A (10-10) film of SnCu (about 7 Å thick) was studied in RPBE, where its work function equals 4.1 eV.
Within GGA-PBEsol, YSc<sub>3</sub>AlInN<sub>6</sub> (No. 25) (remark: doubtful: the cell and its end members may not have kept one structure) is found to have an energy relative to the composition-weighted average of YSc<sub>3</sub>In<sub>2</sub>N<sub>6</sub> and YSc<sub>3</sub>Al<sub>2</sub>N<sub>6</sub> in their Pmm2 forms of 38.09 meV atom⁻¹.
Nb<sub>2</sub>CN(11-20) surface (No. 156) (5.0 Å thin film) was studied in GGA-PBE, where its work function equals 3.9 eV.
Within revPBE, BaSrTiSnO<sub>6</sub> (No. 82) is found to have a cell volume per atom of 14 Å³ per atom.